Calculated properties

crystal & system & method & remark & result \\
\hline
O vacancy with extra H near the Ga-terminated GaAs(001)/Al₂O₃ interface & 0.1 Å into the amorphous Al2O3 from interface 1, the upper cation-terminated (001) face of GaAs against Al2O3 & r²SCAN & one site in one model; includes a wider rearrangement of the stack; its depth differs with its charge; the same calculation in HSE06 missed its lab check & transition level above valence band of GaAs (+3/+1) 0.76 eV \\
oxygen vacancy near the HfO₂/GaAs(110) interface & depth 0.0 Å into GaAs from interface 1 (top GaAs(110)/HfO₂ interface), bonded to 1 Ga and 1 Hf & HSE & one site in one model; one charge is only metastable; this method missed its lab check & transition level above valence band of GaAs (+2/0) -0.05 eV; transition level below conduction band of GaAs (+2/0) 1.29 eV; transition level above valence band of amorphous HfO2 (+2/0) 3.45 eV; transition level below conduction band of amorphous HfO2 (+2/0) 2.11 eV; transition level above valence band of GaAs (+1/0) -0.13 eV; transition level below conduction band of GaAs (+1/0) 1.38 eV \\